Mo (Im-3m, #229), interstitial B paired with interstitial C, supercell with 108 lattice sites
functional: r²SCAN
remark: not checked against measurements; the interaction reaches far, so further shells and periodic images may matter; only an order of magnitude, with no vibrational entropy
log₁₀ K_pair at 100 °C (dilute-limit equilibrium ratio of pair concentration to the product of isolated-solute concentrations, all per host atom): 5.9
log₁₀ K_pair at 400 °C (dilute-limit equilibrium ratio of pair concentration to the product of isolated-solute concentrations, all per host atom): 3.6

Co (Fm-3m, #225), Mn_Co + H_i defect complex, supercell with 108 lattice sites
functional: PBEsol on rescaled r2SCAN geometries
remark: not checked against measurements; only an order of magnitude, with no vibrational entropy
log₁₀ K_pair at 100 °C (dilute-limit equilibrium ratio of pair concentration to the product of isolated-solute concentrations, all per host atom): 1.7
log₁₀ K_pair at 400 °C (dilute-limit equilibrium ratio of pair concentration to the product of isolated-solute concentrations, all per host atom): 1.4